Computed values

formula	symmetry	method	remark	enthalpy of formation [eV atom⁻¹]
PbGe9	Imm2	DFT (r2SCAN)	-	0.1
Hf2PbBaO6	P4/mmm	TPSS	doubtful: it includes the strain energy of another functional's geometry	-3.0
GaTlMg2	F-43m	PET-OMat-S (machine-learned potential)	-	0.0
Zn4MgO5	I-4m2	DFT-PBE	doubtful: it includes the strain energy of another functional's geometry	-1.6
InAlHgO2Se2	C2	DFT-PBE	-	-1.0
BaCu2O2	I4_1/amd	MACE-MPA-0 (machine-learned potential)	-	-1.4
NiPdPt2Co2	C2/m	DFT-PBE	-	-0.1
In3As2Sb	Pm	MACE-MPA-0+D3(BJ) (machine-learned potential)	-	-0.1